Calculated properties

## Ti(NMe2)4 adsorbed on bare monoclinic ZrO2(-111), coverage 0.75 per nm², intact
r2SCAN+rVV10 results
surface preparation energy (distortion to the adsorption geometry): 1.34 eV
deformation energy of the adsorbate: 2.89 eV
interaction term of the adsorption energy, with adsorbate and surface in their deformed geometries: -7.25 eV
nonlocal dispersion contribution to the adsorption energy: -1.13 eV

## amorphous InGaZnO₄, Zn atom (bonded to 5 O; 3.98 Å from the defect) at an O vacancy (charge 0; the missing O was bonded to 3 In and 1 Ga; nearest metals Ga at 1.4 Å, In at 1.9 Å, In at 2.2 Å, In at 2.6 Å and Ga at 3.4 Å)
r²SCAN results
remark: not checked against measurements; a learned potential made the glass; with the core hole its sign may differ
Zn 1s BE shift (initial state only) vs. mean Zn BE of the defect-free film: 0.08 eV
initial-state Zn 1s core-level binding energy shift relative to the same atom in the defect-free structure: 0.02 eV